Simulation summary

Crystal & Space group & Case & Functional & Electron effective mass m* [m0] & measured \\
\hline
fcc Ar & Fm-3m & at 6 GPa & HSE06+D3 & 0.47 & Ar (solid, Fm-3m) at ambient pressure: electron mass 0.5 m_e (from Wannier series of Xe impurity, impurity exciton spectra) \\